| formula | symmetry | system | functional | result |
|---|---|---|---|---|
| (110)-oriented CuAg9 surface | P4/mmm | 8.1 Å film | HSE06 | density of states within about 0.2 eV of the Fermi level 0.240 states/eV per atom |
| Sn3ZrO8 | I-42m | - | HSE06 | formation energy -2.02 eV/atom |
| ordered Si0.5Sn0.375Ge0.125 | P-43m | - | PBEsol | density of states within about 0.4 eV of the Fermi level 0.047 states/eV per atom; shear modulus (Hill average) 40.73 GPa; Young's modulus (Hill average) 101.1 GPa; elastic constant C11 104.8 GPa; elastic constant C12 45.43 GPa; elastic constant C44 50.37 GPa |
| PdPt2Ti2 | P4/mbm | H(i)⁰, 30-atom cell, from the pure elements | PET-OMat-S (machine-learned potential) | formation energy 0.00 eV |